Calculated properties

rutile (titanium(IV) oxide), substitutional Al impurity at the Ti site paired with an O monovacancy (Al_Ti–V_O), charge 0, spin 1/2, about C1 symmetry, nucleus: Ti with 6 O at 1.91 to 2.01 Å, 3.54 Å from the atom with the most spin
functional: HSE
remark: hardly checked against measurements for such a metal; much of the isotropic part may be the PAW potential's error; the orbital term is left out, and may be large
⁴⁷Ti principal hyperfine coupling constant (smallest in magnitude): -2.97 MHz
principal titanium-47 hyperfine parameter of intermediate magnitude: -3.26 MHz
principal titanium-47 hyperfine parameter of greatest magnitude: -4.78 MHz
core spin-polarisation contribution to the ⁴⁷Ti Fermi contact term: 1.38 MHz

4H-carborundum, Ti at an interstitial site (Tiᵢ), 4H polytype, charge 0, spin 1, about Cs symmetry, nucleus: Ti with 6 C at 2.13 to 2.36 Å and 6 Si at 2.20 to 2.46 Å, part of the defect and with the most spin
functional: HSE
remark: transition-metal guests' couplings missed their lab check; the ground state is unsure; much of the isotropic part may be the PAW potential's error; the orbital term is left out, and may be large
⁴⁷Ti principal hyperfine coupling constant (smallest in magnitude): 12.6 MHz
principal titanium-47 hyperfine parameter of intermediate magnitude: 19.6 MHz
principal titanium-47 hyperfine parameter of greatest magnitude: 23.0 MHz
core spin-polarisation contribution to the ⁴⁷Ti Fermi contact term: 26.4 MHz

tetragonal SrTiO3 (space group I4/mcm), vacancy of O next to a vacancy of Sr, charge +1, spin 1/2, on the O site with 4 Sr and 2 Ti at a mean 2.49 Å, about C1 symmetry, nucleus: Ti with 6 O at 1.80 to 2.30 Å, 2.3 Å from the atom with the most spin
functional: HSE
remark: this charge is never the stable one; some of the distortion may be the host's own
⁴⁷Ti principal hyperfine coupling constant (smallest in magnitude): 0.24 MHz
principal titanium-47 hyperfine parameter of intermediate magnitude: 1.24 MHz
principal titanium-47 hyperfine parameter of greatest magnitude: 1.33 MHz
core spin-polarisation contribution to the ⁴⁷Ti Fermi contact term: -0.25 MHz